DFT results

Within r2SCAN meta-GGA, monoclinic Si$_2$TiW (P2$_1$/m) is found to have a bulk resistivity at room temperature of 93.7 μΩ-cm.

Within DFT (PBEsol), trigonal CN$_4$Ta$_3$Zr$_2$ (P3m1) (with the lattice vectors of Ta$_3$Nb$_2$CN$_4$) is found to have a bulk resistivity at room temperature of 31.5 μΩ-cm.

monoclinic CN$_3$Nb$_2$V$_2$ (P2/m) was studied in r2SCAN meta-GGA, where its bulk resistivity at room temperature equals 41.9 μΩ-cm.

Within r2SCAN meta-GGA, Ta4W3Al (Pmmm) is found to have a bulk resistivity at room temperature of 21.5 μΩ-cm.

trigonal HfN$_3$Sc$_2$ (P$\bar{3}$m1) was studied in r2SCAN meta-GGA, where its bulk resistivity at room temperature equals 13.3 μΩ-cm.

Within DFT (PBEsol), trigonal Al$_2$La$_2$NiZn$_3$ (P3m1) is found to have a bulk resistivity at room temperature of 57.5 μΩ-cm.

orthorhombic N$_3$Sc$_2$Ti (Immm) (with the lattice vectors of Sc$_2$ZrN$_3$) was studied in r2SCAN meta-GGA, where its bulk resistivity at room temperature equals 36.6 μΩ-cm.

hexagonal N$_3$TaTiV (P$\bar{6}$) was studied in DFT (PBEsol), where its bulk resistivity at room temperature equals 26.4 μΩ-cm.

hexagonal C$_2$InSeZr$_4$ (P$\bar{6}$m2) was studied in DFT (PBEsol), where its bulk resistivity at room temperature equals 17.7 μΩ-cm.

cubic MgTiZn$_2$ (Fm$\bar{3}$m) was studied in r2SCAN meta-GGA (remark: doubtful: two programs disagree under PBEsol), where its bulk resistivity at room temperature equals 17.9 μΩ-cm.

orthorhombic Nb$_2$P$_4$TaW (Pmm2) was studied in DFT (PBEsol), where its bulk resistivity at room temperature equals 38.5 μΩ-cm.

Within r2SCAN meta-GGA, La3AlO (Pm-3m) (+3.38% shear strain between [110] and [001]) is found to have a bulk resistivity at room temperature of 24.0 μΩ-cm.

TaNb3Mo4 (Pmm2) was studied in DFT (PBEsol), where its bulk resistivity at room temperature equals 60.9 μΩ-cm.

RhAl6Ge2 (P-62m) was studied in DFT (PBEsol), where its bulk resistivity at room temperature equals 14.0 μΩ-cm.

hexagonal CGa$_2$Ti$_6$ (P$\bar{6}$2m) was studied in r2SCAN meta-GGA, where its bulk resistivity at room temperature equals 40.1 μΩ-cm.

Within DFT (PBEsol), cubic Mg$_3$Sr (Fm$\bar{3}$m) is found to have a bulk resistivity at room temperature of 26.2 μΩ-cm.